Calculated properties

DFT-PBEsol run on Fe4Ni3 [Immm] finished: net magnetic moment μ = 1.72 μB/atom
DFT-PBEsol run on NaGdSSe [R3m] finished: net magnetic moment μ = 1.75 μB/atom
DFT (LDA) run on bcc Fe [Im-3m], +1.5% uniaxial strain along [110] finished: net magnetic moment μ = 1.96 μB/atom [experimental value: unstrained Fe (Im-3m): saturation moment per atom 2.221 μB (0 K)]
SCAN run on La2FeAlO6 [P4/mmm] (remark: doubtful) finished: net magnetic moment μ = 0.46 μB/atom
DFT-r2SCAN run on SrFeO2 [P4/mmm], keeping the CaFeO2 lattice finished: net magnetic moment μ = 0.88 μB/atom
DFT-PBE run on Sc10CrBi5 [I422] finished: net magnetic moment μ = 0.01 μB/atom
DFT-PBE run on Ti2MnFe [P4/mmm], (001) biaxial strain, ε = +2.25% finished: net magnetic moment μ = 0.14 μB/atom
TPSS run on PtCoPd [P3m1] finished: net magnetic moment μ = 0.87 μB/atom
PBE+U run on RbNiP3O9 [P-6c2] finished: net magnetic moment μ = 0.00 μB/atom
DFT-r2SCAN run on magnetite (iron(II,III) oxide) [Fd-3m], (001) biaxial strain, ε = +1.6% finished: net magnetic moment μ = 0.57 μB/atom [experimental value: unstrained Fe3O4 (spinel, Fd-3m): saturation moment per atom 0.6 μB]
AM05 run on CoRh2Ni3Al6 [Pmm2] finished: net magnetic moment μ = 0.03 μB/atom
DFT-PBE run on La2NiHfO6 [P4/mmm] (remark: doubtful) finished: net magnetic moment μ = 0.07 μB/atom